Computed values

## C14 TiZn2 (No. 194)
PBEsol results
cell length a: 4.993 Å
cell length c: 8.022 Å
density: 6.850 g cm⁻³
average nearest-neighbor distance ⟨dNN⟩: 2.592 Å
shortest nearest-neighbor distance: 2.420 Å
measured: a = 5.074, c = 8.227 Å (hexagonal)